When IrAsI [#164] is calculated with r2SCAN+D3, the cell volume per atom is 23.9 Å3/atom.
As measured, NaClO4 (Cmcm) has a formation enthalpy of -383.3 kJ/mol (298 K). We ran r2SCAN on anhydrite-type sodium perchlorate and found that its formation energy from the elements is -0.65 eV/atom.
We ran r2SCAN on NaIrO3 [Imma] and found that its cell volume per atom is 10.9 Å3/atom.
When RbGdF4 [P-6] is calculated with PBE, the net spin moment is 1.17 μB per atom.
We ran r2SCAN on Al(N₃)₃ (aluminium triazide) [#148] and found that its calculated lowest direct bandgap is 4.22 eV.
We ran r2SCAN+U+rVV10 fit to orders, mean field on CsCoO₂ [#122] and found that its molecular-field Néel point (fit to ordered spin states) is 1192 K.
We ran r2SCAN+D4 on Ir₄Se₃Br₆ [#1] and found that its cell volume per atom is 23.4 Å3/atom.
We ran r2SCAN+rVV10 on Sr₃Ge₂O₄Te₃ [#160] and found that its cell volume per atom is 23.0 Å3/atom.
When Li₂MoO₃ (lithium molybdate(IV)) [#12] is calculated with r2SCAN, the formation energy from the elements is -2.17 eV/atom.
We ran PBE on Pr₂Co₂Al [#15] and found that its formation energy from the elements is -0.22 eV/atom.
We ran PBE on Li₈SiAs [#164] and found that its cell volume per atom is 15.8 Å3/atom.
We ran r2SCAN on NiSe (nickel monoselenide) [#194] and found that its spin polarisation of the current along its most favourable direction is 0.0 %, its max. AM spin splitting is 0.19 eV, its average AM spin splitting is 0.032 eV and its energy of the lowest non-altermagnetic order relative to the lowest altermagnetic order is 34.6 meV per magnetic atom.
When KZnSb [#194] is calculated with PBE, the ρ is 3.87 g/cm^3, the decomposition energy (negative if stable) is -93 meV/atom and the E_coh per atom is 1.97 eV/atom.
When KLiZrF₆ [#163] is calculated with PBE, the net spin moment is 0.00 μB per atom.
When KFe₂P₄ [#139] is calculated with r2SCAN, the net spin moment is 0.15 μB per atom.
We ran PBE on CsCr₂OF₅ [#109] and found that its net spin moment is 0.00 μB per atom.